r2SCAN on r2SCAN+rVV10 geometries run on a free-standing (101) film of 6 cation layers cut from tetragonal (P42/nmc) Hf0.5Zr0.5O2, indexed on a 3.6 × 3.6 × 5.2 Å cell, Hf and Zr in alternate planes, bare, doped with 1 Ca for Hf and 1 O vacancy per 45 Å² cell, dopants in the second cation layer (remark: not checked against measurements; the doped film is only metastable) finished: solution energy per Ca from rock-salt (B1) CaO, precipitating monoclinic HfO₂ = -1.003 eV per Ca, change in E_vac(dopant side) − E_vac(far side) due to doping = -0.91 eV